Calculated properties

1. SrLa2O4 (#156): r²SCAN+rVV10 density 6.10 g/cm3, energy relative to competing phases 52 meV atom⁻¹, atomisation energy per atom 6.60 eV per atom
2. ordered Mg0.5Hg0.5In2Se4 (#160): r²SCAN+rVV10 density 6.00 g/cm3, energy relative to competing phases 14 meV atom⁻¹, atomisation energy per atom 3.22 eV per atom
3. Ac3Pd4H12 (Im-3m): DFT (r2SCAN) density 8.04 g/cm3, energy relative to competing phases 64 meV atom⁻¹, atomisation energy per atom 3.37 eV per atom, DOS at E_F 0.20 per eV per atom
4. CuGeAsTe (#10): r²SCAN+rVV10 density 5.90 g/cm3, energy relative to competing phases 85 meV atom⁻¹, atomisation energy per atom 3.44 eV per atom, DOS at E_F 0.32 per eV per atom
5. Bi8InSe12 (#164): r²SCAN+rVV10 density 7.21 g/cm3, energy relative to competing phases 51 meV atom⁻¹, atomisation energy per atom 3.04 eV per atom, DOS at E_F 0.22 per eV per atom
6. LuAuAl2 (P4/mmm): DFT (PBEsol) density 9.79 g/cm3, energy relative to competing phases 122 meV atom⁻¹, DOS at E_F 0.34 per eV per atom
7. MgPdAu6 (#225): DFT (r2SCAN) density 15.94 g/cm3, energy relative to competing phases 38 meV atom⁻¹, atomisation energy per atom 3.50 eV per atom, DOS at E_F 0.33 per eV per atom
8. Li2MgO2 (#164): r²SCAN+rVV10 density 2.79 g/cm3, energy relative to competing phases 31 meV atom⁻¹, atomisation energy per atom 4.53 eV per atom
9. ordered K2Ba0.5Sr0.5O2 (#164): DFT (r2SCAN) density 3.58 g/cm3, energy relative to competing phases 76 meV atom⁻¹, atomisation energy per atom 3.63 eV per atom
10. Li6Bi7Te14 (P-3m1): r²SCAN+rVV10 density 6.80 g/cm3, energy relative to competing phases 22 meV atom⁻¹, atomisation energy per atom 2.86 eV per atom, DOS at E_F 0.27 per eV per atom
11. cubic RbCaF3: DFT (r2SCAN) density 3.44 g/cm3, energy relative to competing phases -8 meV atom⁻¹, atomisation energy per atom 4.81 eV per atom [experimental value: density = 3.429 g/cm³ (cubic perovskite, 298 K, X-ray density)]
12. InAsSe3 (#148): r²SCAN+rVV10 density 5.43 g/cm3, energy relative to competing phases 100 meV atom⁻¹, atomisation energy per atom 3.07 eV per atom
13. NdAg7Mn7InF48 (#1): r²SCAN+U density 4.57 g/cm3, energy relative to competing phases 24 meV atom⁻¹
14. Rh3CuGa2 (P-3m1): DFT (r2SCAN) density 10.73 g/cm3, energy relative to competing phases -7 meV atom⁻¹, atomisation energy per atom 4.88 eV per atom, DOS at E_F 0.44 per eV per atom
15. RbCuGaSb2O8 (#6): DFT (r2SCAN) density 5.95 g/cm3, energy relative to competing phases 36 meV atom⁻¹, atomisation energy per atom 4.30 eV per atom
16. YZr3N4 (#221): DFT (r2SCAN) density 6.90 g/cm3, energy relative to competing phases 51 meV atom⁻¹, atomisation energy per atom 6.96 eV per atom, DOS at E_F 0.28 per eV per atom
17. Sr2Ag2O5 (#84): DFT (r2SCAN) density 5.79 g/cm3, energy relative to competing phases 70 meV atom⁻¹, atomisation energy per atom 4.08 eV per atom, DOS at E_F 0.34 per eV per atom
18. V2O5 (#12): r²SCAN+D4 density 3.54 g/cm3, energy relative to competing phases 50 meV atom⁻¹ [experimental value: V2O5 (orthorhombic, Pmmn): density = 3.35 g/cm³]
19. Ti5O9 (#8): DFT (r2SCAN) density 4.04 g/cm3, atomisation energy per atom 6.73 eV per atom, DOS at E_F 0.23 per eV per atom [experimental value: Ti5O9 (triclinic, P-1): density = 4.31 g/cm³ (X-ray density), cohesive energy = 6.5731 eV per atom (0 K)]
20. In8Bi (#139): r²SCAN+rVV10 density 7.84 g/cm3, atomisation energy per atom 2.61 eV per atom, DOS at E_F 0.43 per eV per atom
21. Ag24(AsO4)7(PO4) (#146): hybrid DFT (HSE06) density 6.43 g/cm3
22. Zn24S23 (#6): DFT (LDA) density 4.40 g/cm3, energy relative to competing phases 33 meV atom⁻¹
23. LuAuSn (#216): DFT (r2SCAN) density 11.28 g/cm3, energy relative to competing phases -162 meV atom⁻¹, atomisation energy per atom 4.52 eV per atom
24. SmTa3O9 (#26): DFT (r2SCAN) density 7.92 g/cm3, energy relative to competing phases 23 meV atom⁻¹
25. La9ThAl2N5 (P4/mmm): DFT (PBEsol) density 6.78 g/cm3, energy relative to competing phases 23 meV atom⁻¹, DOS at E_F 0.59 per eV per atom
26. Mn4Rh3Pd2Cd3 (#123): DFT (r2SCAN) density 9.42 g/cm3, energy relative to competing phases 30 meV atom⁻¹, atomisation energy per atom 3.76 eV per atom, DOS at E_F 0.46 per eV per atom
27. Ge2MoN4 (P21/m): DFT (r2SCAN) density 5.44 g/cm3, energy relative to competing phases 278 meV atom⁻¹, atomisation energy per atom 4.72 eV per atom
28. Hg6SnAs2S2F6 (#156): DFT (r2SCAN) density 6.37 g/cm3, energy relative to competing phases -13 meV atom⁻¹, atomisation energy per atom 2.61 eV per atom
29. MnTiW4Se12 (#174): DFT (r2SCAN) density 7.54 g/cm3, energy relative to competing phases 79 meV atom⁻¹, atomisation energy per atom 4.55 eV per atom, DOS at E_F 0.19 per eV per atom
30. AgAuSe (C2/m): DFT (r2SCAN) density 9.58 g/cm3, energy relative to competing phases 1 meV atom⁻¹, atomisation energy per atom 3.07 eV per atom
31. Nd2Ir2O7 pyrochlore: DFT (r2SCAN) density 9.28 g/cm3
32. Sc2Mg7 (#160): DFT (r2SCAN) density 2.06 g/cm3, energy relative to competing phases 19 meV atom⁻¹, DOS at E_F 0.67 per eV per atom